DFT results

Within PBEsol ΔSCF on r2SCAN geometries, aluminum substituting for carbon (Al$_{\mathrm{C}}$) in 4H-SiC (4H polytype, charge -1, on the C site with 4 Si at 1.89 Å, atom: Al with 4 Si at 2.17 to 2.18 Å, part of the defect) (remark: such values missed their lab check, which had only other elements; metastable, as the same atoms form a lower defect) is found to have an Al 2p BE shift referenced to the aluminum-on-silicon defect with charge -1 of -2.76 eV.